- ZrNbTiN₃ (P6₃22, No. 182): DFT-PBEsol (remark: without LO-TO splitting) highest zone-center phonon 577 cm-1